| Crystal | Symmetry | Method | Result |
|---|---|---|---|
| HfSSe | P-6m2 | PBE+D3(BJ) | crystal density 7.039 g/cm3; ⟨d_NN⟩ 2.625 angstrom; lattice constant a 3.571 angstrom; cell parameter along the c axis 12.37 angstrom; mean distance d_avg of the 6 nearest atoms from the Hf site 2.625 angstrom |
| IrRh2Al | P4/mmm | GGA-PBEsol | crystal density 12.99 g/cm3; ⟨d_NN⟩ 2.635 angstrom; lattice constant a 2.729 angstrom; mean distance d_avg of the 12 nearest atoms from the Rh site 2.680 angstrom |
| InAl3O6 | R3 | GGA-PBEsol | crystal density 5.117 g/cm3; ⟨d_NN⟩ 1.898 angstrom; lattice constant a 4.963 angstrom; cell parameter along the c axis 13.32 angstrom; mean distance d_avg of the 6 nearest atoms from the In site 2.169 angstrom |
| Mg3CuO4 | Cm | GGA-PBEsol | crystal density 3.800 g/cm3; ⟨d_NN⟩ 2.014 angstrom; lattice constant a 10.25 angstrom; b 3.503 angstrom; cell parameter along the c axis 10.22 angstrom; lattice parameter β (conventional cell) 107.3 degrees |